Simulation summary

At the DFT (r2SCAN) level, an O atom (bonded to 2 In, 1 Ga and 1 Zn; to 3 In without the defect; 3.66 Å from the defect) at interstitial H (charge -1; as a hydroxyl; nearest metals Ga at 2.3 Å, Zn at 2.6 Å, In at 2.8 Å, In at 2.8 Å and Zn at 2.9 Å) in low-density a-InGaZnO₄ (ρ = 5.53 g/cm³) (remark: such values missed their lab check; a learned potential made the glass; it may ionize in a larger cell; metals trap two of the electrons, and in HSE06 such forms are almost never as stable as charge +1; includes a lasting rearrangement of the glass; the sign means little, as η is near 1) shows a ¹⁷O quadrupole coupling constant (C_Q) of 1.78 MHz and a η (EFG) of 0.90.